| compound | system | functional | remark | result |
|---|---|---|---|---|
| IrI(CO)3···AlClI2 product complex formed by gas-phase ligand exchange between IrCl(CO)3 and AlI3 | singlet | ωB97X-D3(BJ) | - | distance between the Al and Cl atoms that become bonded in the reaction 2.10 angstrom; Al-Cl Mayer bond order (bond formed by the reaction) 1.20 |
| O-site F dopant in amorphous InGaZnO (In/Ga/Zn = 2/3/1) | at an O site originally bonded to Ga at 1.88 Å, Ga at 2.02 Å, Zn at 2.12 Å, In at 2.22 Å | HISS | a learned potential made the glass; not checked against measurements; one site in one model; one of its charges may have a lower form; includes a lasting rearrangement of the glass | E_c − ε(+/-) -0.85 eV |